DFT results

Q: What does DFT (r2SCAN) give for the lanthanum palladium silicide LaPdSi (space group P-6m2, no. 187) (uniaxial [1-100] strain of -1.2%) (remark: without LO-TO splitting)?
A: The highest phonon wavenumber at q = 0 (without LO–TO splitting) is 306 cm-1.